Relaxed structures from a DFT study of Sr on Al's site in GaAl7N8 (Cm)

They can include metastable forms and reference structures, such as a clean host or a free molecule. Learned potentials proposed many of the starting structures, and made any amorphous part.

A periodic cell (Al27Ga4N32Sr, charge +1, atomic moments summing to 1.5 μB), relaxed in r2SCAN with forces of up to 0.13 eV/Å left:
64
Lattice="-5.0094 -6.2314 -5.3961 5.0094 -6.2314 5.3961 -5.0098 -6.2314 5.3975" pbc="T T T"
Al -5.008 -7.849 -2.666
N -4.372 -9.402 -1.844
Al -2.492 -9.363 -1.819
Al -2.477 -6.303 -1.76
Al -2.338 -3.053 -1.752
N -4.314 -6.516 -1.637
N -1.97 -12.452 -0.003
N -1.909 -9.362 -0.002
N -6.938 -9.317 -0.029
Ga -5 -9.325 -0.028
Al -5.009 -6.295 0.044
N -1.938 -6.244 0.04
Ga -0.009 -6.23 0.026
N -1.879 -3.111 0.059
Al 0.008 -3.124 0.051
Al -7.344 -10.912 0.837
N -4.495 -10.937 0.901
Al -2.605 -10.902 0.895
N 0.611 -7.858 0.935
Al -2.506 -7.809 0.916
Al -2.505 -4.678 0.91
N 0.625 -4.653 0.933
N 0.611 -1.573 0.939
N -4.38 -7.802 0.966
N -6.892 -14.046 2.685
Al -5.021 -14.011 2.69
N -1.896 -14.013 2.711
N -6.991 -10.906 2.708
Al -4.981 -10.914 2.718
N -2.23 -10.899 2.7
Sr 0.12 -10.83 2.657
Al -5.013 -7.793 2.696
N -1.898 -7.817 2.712
Al -0.025 -7.674 2.685
N -1.906 -4.678 2.704
Al -0.014 -4.668 2.693
N -4.404 -15.57 3.531
N -4.371 -6.244 3.514
Al -2.505 -15.573 3.576
N -4.456 -12.491 3.593
Al -2.559 -12.476 3.609
N -4.511 -9.328 3.64
Al -2.609 -9.342 3.606
Al -2.486 -6.241 3.588
N 0.608 -6.185 3.595
Al 2.503 -6.211 3.578
N 0.793 -8.941 3.793
Al -5.036 -15.502 5.28
Ga -5.048 -6.314 5.307
N -1.911 -12.469 5.397
N -1.972 -9.351 5.389
N -1.876 -6.271 5.374
Al 0.009 -6.243 5.378
Ga -0.036 -9.315 5.5
N -4.226 -17.108 5.852
Al -2.496 -14.021 6.299
Al -2.497 -10.92 6.301
N 0.608 -10.946 6.29
Al -2.506 -7.786 6.305
Al 2.516 -7.782 6.324
N 0.632 -7.721 6.341
N -1.878 -13.98 8.083
N -1.879 -10.908 8.087
Al 0.008 -10.914 8.076

A periodic cell (Al27Ga4N32Sr, charge +3), relaxed in r2SCAN with forces of up to 0.64 eV/Å left:
64
Lattice="-5.0094 -6.2314 -5.3961 5.0094 -6.2314 5.3961 -5.0098 -6.2314 5.3975" pbc="T T T"
Al -4.974 -7.948 -2.571
N -4.351 -9.475 -1.798
Al -2.467 -9.381 -1.785
Al -2.462 -6.279 -1.752
Al -2.201 -3.185 -1.824
N -4.292 -6.492 -1.661
N -6.982 -12.45 0.033
N -1.98 -12.448 0.027
N -1.857 -9.373 0.049
N -6.963 -9.278 0.009
Ga -5.015 -9.302 -0.023
Al -4.981 -6.264 0.005
Ga -0.074 -6.105 -0.017
N -1.945 -3.104 0.029
N -1.975 -6.222 0.063
Al -0.032 -3.142 0.078
N -4.577 -10.954 0.844
Al -2.728 -10.855 0.843
N 0.613 -7.6 0.845
N -4.374 -7.792 0.939
Al -2.501 -7.79 0.928
Al -2.517 -4.673 0.934
Al -7.115 -10.86 1.019
N 0.614 -4.605 0.963
N 0.567 -1.552 0.983
N 1.167 -9.944 1.471
Sr -0.336 -11.529 2.115
N 1.063 -9.374 2.644
Al -5.009 -7.809 2.634
Al -0.031 -7.709 2.562
N -6.909 -14.076 2.705
Al -5.047 -14.036 2.737
N -1.878 -14 2.729
Al -4.766 -10.937 2.749
N -2.497 -10.904 2.699
N -1.884 -7.819 2.731
N -1.909 -4.669 2.727
Al -0.018 -4.723 2.721
N -6.692 -10.998 2.801
N -4.363 -6.248 3.508
N -4.414 -15.602 3.626
Al -2.513 -15.58 3.608
N -4.453 -12.556 3.61
Al -2.611 -9.317 3.617
N 0.567 -6.303 3.605
Al -2.471 -6.228 3.611
Al 2.446 -6.238 3.577
Al -2.623 -12.511 3.68
N -4.513 -9.254 3.691
Ga -5.188 -6.686 5.069
Al -4.994 -15.332 5.371
N -1.878 -12.421 5.4
N -1.984 -9.331 5.398
Al -0.066 -6.285 5.371
Ga -0.144 -9.373 5.718
Al -2.503 -13.931 6.295
Al -2.522 -10.92 6.321
N 0.602 -10.946 6.343
Al -2.538 -7.758 6.344
N 0.591 -7.769 6.325
Al 2.471 -7.812 6.35
N -1.882 -13.99 8.102
N -1.902 -10.936 8.113
Al -0.022 -10.917 8.142

A periodic cell (Al27Ga4N32Sr, charge +3, atomic moments summing to 1.5 μB), relaxed in r2SCAN with forces of up to 0.49 eV/Å left:
64
Lattice="-5.0094 -6.2314 -5.3961 5.0094 -6.2314 5.3961 -5.0098 -6.2314 5.3975" pbc="T T T"
Al -4.985 -7.989 -2.612
N -4.336 -9.484 -1.808
Al -7.516 -9.353 -1.792
Al -2.458 -9.386 -1.791
Al -2.401 -6.288 -1.756
Al -2.3 -3.155 -1.846
N -4.238 -6.602 -1.603
N -6.988 -12.429 0.037
N -1.962 -12.437 0.024
N -1.862 -9.364 0.043
N -6.932 -9.271 -0.021
Ga -5.008 -9.314 -0.028
Ga -0.057 -6.112 -0.018
N -1.952 -3.098 0.007
Al -0.041 -3.136 0.042
Al -4.988 -6.278 0.054
N -1.962 -6.218 0.058
Al -2.699 -10.862 0.841
N -4.549 -10.952 0.851
N -4.363 -7.801 0.946
Al -2.49 -7.786 0.932
N 0.62 -7.605 0.855
Al -2.512 -4.664 0.922
N 0.616 -4.597 0.946
Al -7.18 -10.814 0.998
N 0.578 -1.556 0.971
N 1.085 -9.923 1.526
Sr -0.311 -11.53 2.299
Al -5.016 -7.811 2.649
Al -0.022 -7.728 2.584
N -6.898 -14.08 2.696
Al -5.036 -14.05 2.723
N -1.878 -14.001 2.718
Al -4.814 -10.927 2.728
N -2.483 -10.9 2.699
N -1.886 -7.8 2.73
N -1.9 -4.665 2.711
Al -0.009 -4.73 2.711
N -6.744 -10.975 2.783
N 0.894 -9.422 2.799
N -4.359 -6.241 3.506
N -4.41 -15.604 3.634
N -4.467 -12.543 3.59
Al -2.604 -9.301 3.611
N 0.571 -6.298 3.609
Al -2.47 -6.218 3.607
Al 2.457 -6.239 3.567
Al -2.637 -12.521 3.672
N -4.497 -9.271 3.669
Ga -5.159 -6.622 5.1
Al -4.998 -15.344 5.389
N -1.876 -12.426 5.385
N -1.974 -9.327 5.387
Al -0.064 -6.267 5.376
Ga -0.114 -9.371 5.636
Al -2.503 -13.959 6.299
Al -2.513 -10.913 6.31
N 0.606 -10.943 6.327
Al -2.524 -7.758 6.334
N 0.595 -7.769 6.312
Al 2.477 -7.801 6.334
N -1.876 -13.99 8.095
N -1.893 -10.935 8.101
Al -0.015 -10.911 8.128

A periodic cell (Al27Ga4N32Sr, atomic moments summing to 0.8 μB), relaxed in r2SCAN with forces of up to 0.24 eV/Å left:
64
Lattice="-5.0094 -6.2314 -5.3961 5.0094 -6.2314 5.3961 -5.0098 -6.2314 5.3975" pbc="T T T"
Al -5.013 -7.889 -2.697
N -4.367 -9.412 -1.846
Al -2.48 -9.365 -1.819
Al -2.417 -6.308 -1.768
Al -2.379 -3.045 -1.766
N -4.266 -6.625 -1.593
N -1.903 -9.356 -0.014
N -6.938 -9.317 -0.026
Ga -5.01 -9.345 -0.025
N -1.936 -6.24 0.043
Ga -0.006 -6.232 0.024
N -1.883 -3.108 0.05
Al 0.002 -3.109 0.03
Al -5.009 -6.312 0.083
Al -7.471 -10.908 0.835
N -4.473 -10.935 0.892
Al -2.579 -10.899 0.887
Al -2.492 -7.817 0.913
N 0.612 -7.835 0.919
Al -2.507 -4.671 0.902
N 0.626 -4.641 0.917
N 0.61 -1.572 0.926
N -4.373 -7.82 0.967
N -6.886 -14.055 2.671
Al -5.015 -14.018 2.687
N -1.894 -14.01 2.707
N -6.981 -10.91 2.713
Al -4.986 -10.907 2.701
N -2.258 -10.899 2.698
Al -5.012 -7.786 2.702
N -1.894 -7.806 2.708
Al -0.006 -7.692 2.687
N -1.907 -4.668 2.694
Al -0.012 -4.673 2.679
Sr 0.098 -10.89 2.823
N -4.41 -15.557 3.528
N -4.375 -6.244 3.499
Al -2.52 -15.575 3.585
N -4.47 -12.488 3.587
Al -2.583 -12.473 3.596
N -4.505 -9.324 3.629
Al -2.607 -9.334 3.593
Al -2.495 -6.232 3.589
N 0.605 -6.171 3.584
Al 2.504 -6.211 3.576
N 0.789 -8.942 3.766
Al -4.997 -15.578 5.326
N -1.904 -12.464 5.383
N -1.963 -9.344 5.377
N -1.88 -6.26 5.374
Al 0.003 -6.228 5.373
N 3.047 -6.22 5.38
Ga -0.017 -9.28 5.468
N -4.282 -17.1 6.005
Al -2.504 -14.024 6.293
Al -2.493 -10.908 6.291
N 0.604 -10.938 6.272
Al -2.507 -7.779 6.292
Al 2.517 -7.768 6.308
N 0.634 -7.705 6.344
N -1.874 -13.976 8.069
N -1.875 -10.908 8.074
Al 0.017 -10.905 8.08
Ga -0.001 -12.456 10.729

A periodic cell (Al27Ga4N32Sr, charge +2, atomic moments summing to 2.3 μB), relaxed in r2SCAN with forces of up to 0.18 eV/Å left:
64
Lattice="-5.0094 -6.2314 -5.3961 5.0094 -6.2314 5.3961 -5.0098 -6.2314 5.3975" pbc="T T T"
Al -5.001 -7.866 -2.672
Al -7.505 -9.355 -1.82
N -4.365 -9.405 -1.835
Al -2.483 -9.358 -1.825
Al -2.47 -6.302 -1.761
Al -2.369 -3.051 -1.75
N -4.314 -6.519 -1.638
N -1.958 -12.453 -0.003
N -1.901 -9.356 -0.001
N -6.936 -9.321 -0.024
Ga -5.002 -9.315 -0.025
N -1.927 -6.241 0.031
Ga -0.004 -6.22 0.035
N -1.877 -3.112 0.049
Al -5 -6.293 0.06
Al 0.005 -3.127 0.053
Al -7.371 -10.91 0.832
Al -2.611 -10.898 0.809
N -4.483 -10.934 0.918
Al -2.503 -7.8 0.911
N 0.62 -7.843 0.928
Al -2.498 -4.677 0.907
N 0.635 -4.65 0.933
N 0.618 -1.578 0.938
N -4.378 -7.801 0.969
N -6.879 -14.038 2.69
Al -5.01 -14.014 2.682
N -1.888 -14.017 2.707
N -7.017 -10.906 2.706
Al -5.044 -10.905 2.713
N -2.326 -10.904 2.694
Sr 0.056 -10.866 2.678
Al -5.012 -7.789 2.697
N -1.893 -7.815 2.707
Al -0.015 -7.676 2.681
N -1.894 -4.678 2.697
Al -0.003 -4.673 2.693
N -4.393 -15.562 3.538
N -4.364 -6.243 3.52
N -4.449 -12.464 3.579
Al -2.566 -12.545 3.647
N -4.503 -9.342 3.631
Al -2.623 -9.273 3.64
Al -2.477 -6.23 3.586
N 0.614 -6.19 3.599
Al 2.51 -6.214 3.573
N 0.769 -8.971 3.77
Al -5.027 -15.494 5.284
Ga -5.036 -6.315 5.309
N -1.9 -12.469 5.4
N -1.96 -9.349 5.388
N -1.875 -6.264 5.377
Al 0.008 -6.25 5.379
Ga -0.022 -9.315 5.497
N -4.246 -17.105 5.873
Al -2.49 -14.025 6.309
Al -2.49 -10.916 6.308
N 0.613 -10.945 6.293
Al -2.497 -7.781 6.311
Al 2.521 -7.786 6.315
N 0.638 -7.725 6.337
N -1.874 -13.988 8.089
N -1.872 -10.907 8.09
Al 0.016 -10.908 8.081

A periodic cell (Al55Ga8N64Sr, charge -1), relaxed in r2SCAN:
128
Lattice="-10.0192 -6.2314 0.0014 10.0192 -6.2314 -0.0014 -0.0004 -6.2314 10.7936" pbc="T T T"
Al 0.003 -9.349 -0.001
N -6.916 -6.232 0.003
Al -5.001 -6.231 0.003
N 3.093 -6.232 0.001
Ga 10.006 -6.231 0.007
Al 0.004 -3.114 0
Al -2.539 -10.892 0.883
N 0.61 -10.874 0.928
Al 2.519 -10.854 0.865
Al -7.501 -7.842 0.866
N -4.353 -7.758 0.885
Al -2.48 -7.792 0.892
N 0.614 -7.824 0.926
Al 2.517 -7.785 0.911
N 5.595 -7.759 0.907
Al 7.48 -7.802 0.882
N -4.353 -4.705 0.885
Al -2.48 -4.671 0.892
Al 2.517 -4.678 0.912
N 5.595 -4.704 0.907
N 0.614 -4.638 0.927
N 0.61 -1.588 0.928
N 3.248 -10.588 2.507
N -6.772 -8.107 2.51
N -1.976 -10.851 2.659
Al -0.099 -10.879 2.683
Al 5.044 -10.848 2.657
Al -4.975 -7.847 2.659
N -1.909 -7.784 2.7
Al -0.007 -7.786 2.704
Al 5.023 -7.777 2.706
N 8.043 -7.845 2.658
Al 9.92 -7.816 2.682
N 3.119 -7.724 2.703
N -1.909 -4.68 2.7
Al -0.007 -4.677 2.704
N 3.119 -4.739 2.703
Al 5.023 -4.687 2.706
N 0.621 -9.352 3.549
N 0.621 -3.111 3.55
Al -2.397 -12.463 3.595
N 0.117 -12.463 3.603
Sr 2.471 -12.46 3.591
Al -7.482 -9.411 3.562
N -4.401 -9.365 3.619
Al 7.492 -9.358 3.599
Al -2.528 -9.337 3.6
Al 2.538 -9.283 3.56
N 5.618 -9.329 3.618
N -4.444 -6.232 3.551
Al -2.524 -6.232 3.595
N 0.585 -6.231 3.602
Al 2.49 -6.232 3.603
N 5.679 -6.232 3.557
Ga 0.003 -15.567 5.389
Al -0.102 -12.462 5.432
N -1.949 -9.356 5.395
Ga 0.003 -9.359 5.388
N 3.093 -9.353 5.395
Al 5.006 -9.355 5.398
N -6.927 -9.341 5.397
Al -5.014 -9.339 5.399
N 8.07 -9.339 5.394
N -1.912 -6.232 5.395
Al -0.004 -6.231 5.395
N 3.056 -6.232 5.398
Ga 5.022 -6.231 5.377
N -1.988 -12.463 5.463
Ga 5.037 -12.463 5.452
N 3.183 -12.463 5.769
Al -2.538 -14.029 6.318
N 0.609 -13.98 6.321
Al -7.514 -10.906 6.3
N -4.424 -10.866 6.327
Al -2.538 -10.896 6.318
N 0.609 -10.945 6.321
Al 7.53 -10.899 6.303
N 5.656 -10.847 6.336
N -4.363 -7.846 6.336
Al -2.489 -7.796 6.304
N 0.608 -7.758 6.317
Al 2.506 -7.789 6.299
N 5.595 -7.828 6.325
N 0.608 -4.704 6.316
Al 2.515 -14.032 6.376
Al 2.515 -10.892 6.375
N -1.904 -14.017 8.101
Al -0.006 -14.02 8.099
N -6.918 -10.906 8.096
Al -5.018 -10.901 8.102
N -1.904 -10.909 8.101
Al -0.006 -10.906 8.098
Al 5.004 -10.897 8.098
N 8.122 -10.91 8.099
Al -5.015 -7.797 8.099
N -1.898 -7.785 8.101
Al -0.003 -7.784 8.096
N 3.101 -7.789 8.095
Al 5.001 -7.793 8.101
Al -0.003 -4.679 8.095
N 3.111 -14.057 8.152
N 3.11 -10.869 8.152
Al -2.491 -15.577 8.99
N 0.578 -15.584 8.989
Al 2.479 -15.588 8.983
Al -7.505 -12.463 8.994
N -4.424 -12.463 8.989
Al -2.52 -12.463 8.988
N 0.626 -12.463 8.951
Al 2.529 -12.463 8.993
N 5.594 -12.463 8.987
Al 7.497 -12.463 8.983
N -4.381 -9.349 8.955
Al -2.491 -9.349 8.991
N 0.578 -9.342 8.989
Al 2.479 -9.338 8.983
N 5.638 -9.345 8.954
N 0.618 -6.231 8.961
N 3.042 -15.548 10.74
N 3.041 -9.379 10.74
N -1.899 -15.582 10.783
N -1.939 -12.463 10.78
Ga 0.009 -12.463 10.789
Al 4.992 -12.463 10.785
N 8.046 -12.463 10.786
Ga -5.031 -9.354 10.784
N -1.899 -9.345 10.783
Ga 4.988 -9.34 10.783

A periodic cell (Al55Ga8N64Sr, atomic moments summing to 0.8 μB), relaxed in r2SCAN with forces of up to 0.13 eV/Å left:
128
Lattice="-10.0192 -6.2314 0.0014 10.0192 -6.2314 -0.0014 -0.0004 -6.2314 10.7936" pbc="T T T"
Ga 10.005 -6.229 -0.001
Al -2.528 -10.891 0.892
N 0.608 -10.871 0.916
Al 2.507 -10.865 0.858
Al -7.512 -7.819 0.867
N -4.361 -7.751 0.897
Al -2.485 -7.788 0.891
N 0.614 -7.822 0.92
Al 2.516 -7.781 0.902
N 5.602 -7.758 0.908
Al 7.491 -7.798 0.892
N -4.357 -4.706 0.893
Al -2.482 -4.669 0.889
Al 2.516 -4.676 0.904
N 5.603 -4.699 0.908
N 0.614 -4.635 0.92
N 0.61 -1.585 0.919
N 3.216 -10.627 2.517
N -6.81 -8.046 2.534
N -1.955 -10.857 2.67
Al -0.074 -10.885 2.678
Al 5.034 -10.838 2.652
Al -4.988 -7.846 2.659
N -1.914 -7.78 2.702
Al -0.009 -7.786 2.695
Al 5.024 -7.772 2.701
N 8.066 -7.831 2.668
Al 9.95 -7.801 2.68
N 3.118 -7.724 2.694
N -1.915 -4.677 2.702
Al -0.009 -4.67 2.696
N 3.118 -4.723 2.694
Al 5.024 -4.684 2.7
N 0.623 -9.347 3.548
Al 2.529 -9.275 3.549
N 0.62 -3.111 3.549
Al -2.417 -12.46 3.587
N 0.221 -12.458 3.6
Al -7.494 -9.405 3.555
N -4.406 -9.358 3.614
Al -2.525 -9.341 3.595
N 5.617 -9.329 3.613
Al 7.496 -9.346 3.594
N -4.473 -6.226 3.57
Al -2.521 -6.228 3.589
N 0.578 -6.229 3.595
Al 2.487 -6.224 3.592
N 5.667 -6.228 3.557
Sr 2.567 -12.436 3.751
N -1.982 -12.461 5.446
Al -0.108 -12.461 5.415
N -1.949 -9.358 5.394
Ga -0.001 -9.352 5.38
N 3.092 -9.364 5.387
N -6.928 -9.33 5.39
Al -5.011 -9.345 5.394
Al 5.01 -9.345 5.392
N 8.07 -9.334 5.394
N -1.925 -6.23 5.395
Al -0.009 -6.23 5.389
N 3.048 -6.23 5.389
Ga 5.016 -6.229 5.374
Ga -0.001 -3.107 5.381
Ga -4.882 -6.229 5.474
N 3.231 -12.465 5.93
Al -2.54 -14.022 6.313
N 0.611 -13.973 6.312
Al -7.516 -10.909 6.295
N -4.426 -10.865 6.322
Al -2.54 -10.9 6.313
N 0.614 -10.948 6.312
Al 7.544 -10.888 6.311
N 5.66 -10.838 6.342
N -4.359 -7.852 6.342
Al -2.475 -7.804 6.312
N 0.606 -7.756 6.313
Al 2.503 -7.781 6.293
N 5.593 -7.825 6.321
N 0.606 -4.704 6.313
Al 2.481 -14.106 6.412
Al 2.484 -10.815 6.421
N -1.906 -14.018 8.096
Al -0.015 -14.015 8.098
N -6.921 -10.902 8.088
Al -5.019 -10.902 8.098
N -1.905 -10.904 8.096
Al -0.014 -10.906 8.098
Al 5.028 -10.889 8.116
N 8.127 -10.908 8.101
Al -4.991 -7.8 8.115
N -1.892 -7.782 8.102
Al 0.001 -7.783 8.097
N 3.098 -7.787 8.087
Al 4.999 -7.788 8.097
Al 0.001 -4.676 8.097
N 3.127 -14.044 8.152
N 3.127 -10.874 8.158
N 0.631 -12.461 8.941
Al -2.488 -15.576 8.997
N 0.583 -15.574 8.982
Al 2.481 -15.593 8.989
Al -7.503 -12.46 8.993
N -4.424 -12.461 8.986
Al -2.521 -12.461 8.986
Al 2.524 -12.461 9.008
N 5.601 -12.46 8.991
Al 7.507 -12.461 8.99
N -4.378 -9.356 8.958
Al -2.487 -9.345 8.996
N 0.587 -9.347 8.983
Al 2.485 -9.325 8.995
N 5.641 -9.333 8.958
N 0.623 -6.23 8.955
N 3.046 -15.55 10.741
N -1.898 -15.576 10.787
Al 0 -15.578 10.79
N -6.912 -12.46 10.789
Al -5.001 -12.46 10.791
N -1.935 -12.461 10.778
Ga 0.011 -12.46 10.783
N 3.097 -12.46 10.792
Al 4.998 -12.46 10.792
N 8.047 -12.461 10.791
Ga -5.026 -9.351 10.787
N 3.047 -9.367 10.75
N -1.896 -9.343 10.787
Al 0.004 -9.34 10.79
Ga 4.994 -9.337 10.787

A periodic cell (Al27Ga4N32Sr, charge -1), relaxed in HSE06:
64
Lattice="-5.0094 -6.2314 -5.3961 5.0094 -6.2314 5.3961 -5.0098 -6.2314 5.3975" pbc="T T T"
Al -5.105 -7.808 -2.712
Al -2.46 -9.398 -1.836
N -4.371 -9.321 -1.846
N -4.867 -6.23 -1.793
Sr -2.517 -6.231 -1.804
Al -2.46 -3.062 -1.836
N -6.948 -9.283 -0.051
Ga -9.998 -12.461 0.002
N -6.916 -12.461 0.024
Ga -5.007 -9.327 -0.014
N -1.899 -9.326 -0.009
N -1.899 -3.133 -0.009
Ga 0.046 -6.23 0.051
N -1.816 -6.23 0.378
N -4.371 -10.929 0.862
Al -2.505 -10.893 0.861
N 0.619 -10.874 0.929
Al -7.485 -10.835 0.858
N 0.634 -7.852 0.946
N -4.394 -7.748 0.928
N 0.633 -4.608 0.946
N 0.619 -1.586 0.929
Al -2.481 -7.799 0.991
Al -2.481 -4.661 0.992
N -6.756 -14.332 2.506
N -6.756 -10.59 2.505
N -1.983 -14.058 2.649
N -1.983 -10.865 2.649
Al -4.951 -14.073 2.657
Al -0.096 -10.884 2.684
Al -4.95 -10.85 2.656
Al -5.008 -7.778 2.712
Al 0.003 -7.801 2.712
Al 0.003 -4.659 2.712
N -1.887 -7.822 2.777
N -1.887 -4.638 2.777
N 0.639 -9.37 3.55
N -4.398 -15.609 3.617
Al -2.529 -15.565 3.597
N -4.422 -12.461 3.551
Al -2.434 -12.461 3.588
Al -2.529 -9.357 3.597
N -4.398 -9.314 3.617
N -4.363 -6.23 3.564
Al -2.469 -6.23 3.61
N 0.585 -6.23 3.593
Al 2.489 -6.23 3.603
N -1.939 -9.408 5.346
Al -5.001 -15.575 5.401
N -1.988 -12.461 5.446
Al -0.098 -12.462 5.43
Ga 0.003 -9.364 5.382
Al -5.002 -9.348 5.4
Al -0.002 -6.23 5.393
N 3.078 -6.23 5.389
Al -2.505 -14.022 6.329
Al -2.506 -10.901 6.329
N 0.615 -10.944 6.324
Al -2.476 -7.856 6.254
N 0.638 -7.763 6.258
Al 2.504 -7.798 6.257
N -1.891 -13.956 8.112
N -1.89 -10.967 8.112
Al 0.001 -10.913 8.108

A periodic cell (Al27Ga4N32Sr, net moment 1 μB), relaxed in HSE06:
64
Lattice="-5.0094 -6.2314 -5.3961 5.0094 -6.2314 5.3961 -5.0098 -6.2314 5.3975" pbc="T T T"
Al -5.088 -7.802 -2.724
Al -2.472 -9.394 -1.851
N -4.377 -9.325 -1.854
N -4.812 -6.23 -1.803
Sr -2.46 -6.231 -1.659
N -6.918 -12.462 0.01
N -6.954 -9.3 -0.05
Ga -5.017 -9.339 -0.029
N -1.904 -9.322 -0.023
N -1.903 -3.139 -0.023
N -1.766 -6.23 0.522
Al -7.498 -10.857 0.862
N -4.375 -10.929 0.859
Al -2.507 -10.904 0.853
N 0.61 -10.874 0.912
N 0.633 -7.854 0.938
N -4.399 -7.746 0.908
N 0.633 -4.606 0.938
N 0.61 -1.587 0.912
Al -2.525 -7.888 1.023
Al -2.525 -4.572 1.023
N -6.789 -14.282 2.525
N -6.79 -10.641 2.525
Al -4.968 -14.074 2.643
N -1.974 -14.057 2.643
N -1.974 -10.866 2.643
Al -4.968 -10.849 2.643
Al -0.079 -10.89 2.672
Al -5.014 -7.775 2.705
Al 0.013 -7.802 2.711
Al 0.013 -4.659 2.711
N -1.884 -7.811 2.762
N -1.884 -4.649 2.762
N -4.438 -12.462 3.547
N 0.633 -9.367 3.542
Al 2.537 -9.298 3.545
N -4.403 -15.605 3.598
Al -2.529 -15.559 3.597
Al -2.436 -12.462 3.566
Al -2.53 -9.364 3.597
N -4.403 -9.318 3.598
N -4.368 -6.23 3.552
Al -2.481 -6.23 3.615
N 0.586 -6.23 3.583
Al 2.489 -6.23 3.59
N -1.945 -9.392 5.346
Al -5 -15.582 5.386
Ga -4.842 -12.462 5.439
N -2.001 -12.461 5.427
Al -0.114 -12.462 5.411
Ga -0.008 -9.353 5.367
Al -5 -9.342 5.386
Ga -4.996 -6.23 5.387
Al -0.004 -6.23 5.384
N 3.074 -6.23 5.374
Al 2.503 -7.788 6.25
Al -2.498 -14.034 6.32
Al -2.498 -10.889 6.321
N 0.61 -10.946 6.304
Al -2.489 -7.835 6.258
N 0.634 -7.763 6.256
N -1.892 -13.964 8.099
N -1.892 -10.959 8.099
Al -0.005 -10.917 8.101

A periodic cell (Al27Ga4N32Sr, charge +1, net moment 2 μB), relaxed in HSE06 with forces of up to 0.12 eV/Å left:
64
Lattice="-5.0094 -6.2314 -5.3961 5.0094 -6.2314 5.3961 -5.0098 -6.2314 5.3975" pbc="T T T"
Al -5.07 -7.805 -2.712
Al -2.479 -9.388 -1.844
N -4.38 -9.336 -1.85
N -4.761 -6.232 -1.797
Sr -2.418 -6.12 -1.736
N -6.918 -12.47 0.02
N -6.946 -9.312 -0.027
Ga -5.001 -9.338 -0.034
N -1.905 -9.333 -0.017
N -1.905 -3.154 -0.017
N -1.788 -6.236 0.481
Al -7.546 -10.875 0.773
Al -2.497 -10.912 0.847
N -4.372 -10.933 0.855
N 0.6 -10.887 0.925
N 0.631 -7.858 0.939
N -4.404 -7.754 0.911
N 0.63 -4.618 0.939
N 0.605 -1.591 0.918
Al -2.531 -7.892 1.01
Al -2.534 -4.587 1.036
N -6.736 -10.512 2.459
N -6.809 -14.248 2.559
Al -4.833 -10.85 2.646
Al -4.98 -14.086 2.65
N -1.963 -14.054 2.664
N -1.992 -10.877 2.653
Al -0.098 -10.902 2.685
Al -4.997 -7.767 2.706
Al 0.007 -7.803 2.708
Al 0.013 -4.665 2.713
N -1.883 -7.814 2.753
N -1.884 -4.657 2.771
N -4.403 -15.606 3.61
Al -2.528 -15.562 3.598
N -4.461 -12.461 3.553
Al -2.447 -12.471 3.58
Al -2.519 -9.356 3.607
N 0.622 -9.378 3.551
N -4.401 -9.313 3.605
Al 2.488 -9.219 3.611
N -4.368 -6.23 3.564
Al -2.483 -6.242 3.61
N 0.585 -6.24 3.587
Al 2.486 -6.224 3.594
Al -5.01 -15.583 5.393
N -1.994 -12.466 5.427
Al -0.1 -12.465 5.411
N -1.947 -9.387 5.358
Ga -0.016 -9.361 5.387
Al -4.994 -9.347 5.401
Ga -5.007 -6.248 5.39
Al 0.002 -6.244 5.388
N 3.068 -6.246 5.378
Ga -4.852 -12.468 5.452
Al -2.503 -14.029 6.317
Al -2.498 -10.893 6.324
N 0.607 -10.949 6.313
Al -2.499 -7.844 6.277
N 0.634 -7.773 6.269
Al 2.504 -7.792 6.275
N -1.882 -13.978 8.095
N -1.892 -10.958 8.103
Al -0.005 -10.919 8.108

A periodic cell (Al27Ga4N32Sr, charge +3), relaxed in HSE06 with forces of up to 0.20 eV/Å left:
64
Lattice="-5.0094 -6.2314 -5.3961 5.0094 -6.2314 5.3961 -5.0098 -6.2314 5.3975" pbc="T T T"
Al -5.094 -7.821 -2.718
N -4.378 -9.327 -1.861
N -4.983 -6.234 -1.789
Al -2.539 -9.475 -1.657
Sr -2.84 -5.532 -1.17
N -1.443 -7.238 -0.639
N -1.955 -3.123 -0.055
Ga -5.018 -9.354 -0.014
N -6.94 -9.309 0.009
Al -0.038 -3.134 -0.04
N -1.893 -9.579 0.067
N -4.416 -10.951 0.857
Al -2.564 -11.022 0.923
Al -7.484 -10.884 0.913
N 0.644 -10.924 0.917
Al -2.499 -8.068 0.923
N 0.601 -7.877 0.904
N -4.345 -7.738 0.872
N 0.535 -4.655 0.886
N 0.577 -1.598 0.915
Al -2.712 -4.102 1.284
N -1.996 -14.13 2.608
Al -0.115 -10.867 2.618
N -6.777 -10.663 2.574
Al -4.697 -13.961 2.727
Al -4.953 -10.865 2.652
N -1.957 -10.834 2.654
Al -4.983 -7.757 2.679
N -1.899 -7.779 2.661
Al 0 -7.797 2.675
Al 0.009 -4.676 2.685
N -1.879 -4.641 2.764
N -4.182 -12.381 3.481
N 0.647 -9.376 3.53
Al -2.547 -9.349 3.548
Al 2.564 -9.192 3.467
N -4.387 -6.211 3.543
Al -2.508 -6.214 3.535
N -4.392 -15.613 3.585
N -6.479 -14.028 3.634
Al -2.256 -12.441 3.567
N -4.415 -9.292 3.594
N 0.579 -6.238 3.565
Al 2.476 -6.193 3.563
Al -2.504 -15.563 3.693
Ga -4.679 -12.499 5.288
Ga -0.047 -9.329 5.331
N 3.057 -6.258 5.347
Al -4.997 -15.663 5.406
N -1.974 -9.345 5.371
N -1.915 -6.221 5.36
Al -0.016 -6.232 5.364
Al -0.205 -12.507 5.47
N -2.049 -12.444 5.477
Al -2.662 -7.763 5.93
Al 2.473 -7.738 6.219
Al -2.526 -14.038 6.322
Al -2.573 -10.862 6.316
N 0.605 -10.941 6.292
N 0.569 -7.779 6.286
N -1.865 -13.897 8.058
N -1.925 -10.853 8.077
Al -0.05 -10.912 8.111
Ga -0.023 -12.444 10.765
